- Si vacancy near the Al$_{2}$O$_{3}$/4H-SiC(0001) interface, 5.9 Å into 4H-SiC from interface 1 (Si face, (0001), 4H-SiC/Al$_{2}$O$_{3}$), site bonded to 4 C: hybrid DFT (HSE06) (remark: one site in one model; this method missed its lab check) vertical level above valence band of 4H-SiC (charge -1 to -2) 2.77 eV, relaxation energy after the vertical transition (charge -1 to -2) 0.35 eV, vertical level above valence band of 4H-SiC (charge -2 to -1) 2.05 eV, relaxation energy after the vertical transition (charge -2 to -1) 0.37 eV, mass-weighted displacement ΔQ between the charge states (-1/-2) 0.9 amu^½ Å
- interstitial C near the interface of nitrided SiO$_{2}$ on 4H-SiC(11$\bar{2}$0), 0.9 Å from interface 2 inside 4H-SiC, 1 C + 2 Si bonds in charge state +2, 4 Si bonds in charge state -2: hybrid DFT (HSE06) (remark: one site in one model; one charge is only metastable; the defect moves or rebonds away from this site; its depth differs with its charge; this method missed its lab check; includes rebonding) vertical level above valence band of 4H-SiC (charge +2 to +1) 1.43 eV, relaxation energy after the vertical transition (charge +2 to +1) 1.71 eV, mass-weighted displacement ΔQ between the charge states (+2/+1) 18.0 amu^½ Å